DFT-r2SCAN run on tetragonal YAg2Si2 (No. 139), dilute Sr impurity (remark: it replaces Y) finished: heat of solution ΔH_sol at the solubility limit = 0.13 eV, volume difference relative to the pure host = 7.9 Å³ per solute atom
DFT-r2SCAN run on tetragonal SrPdSi3 (No. 107), neutral vacancy on the silicon sublattice (V_Si), Wyck. 4b, frac. coords. 0 0.5 0.24, Si-rich environment finished: formation energy without structural relaxation = 1.08 eV, Δμ_tot = 0.0 μB
r2SCAN with HSE06 band edges run on Na2Ca3B5O8(SO4)2(OH)2Cl (C2/c), Cl vacancy, in the growth that favours it most finished: defect formation energy at mid-gap = 1.17 eV
DD-RSH-CAM run on cubic ZnBe3Te4 (No. 215), vacancy on the tellurium sublattice (V_Te) (remark: further charges may be stable) finished: trap level Et − Ev (2+/0) = 1.17 eV, trap depth Ec − Et (2+/0) = 1.84 eV, trap level Et − Ev (0/−) = 2.03 eV, trap depth Ec − Et (0/−) = 0.98 eV, trap level Et − Ev (−/2−) = 2.56 eV, trap depth Ec − Et (−/2−) = 0.45 eV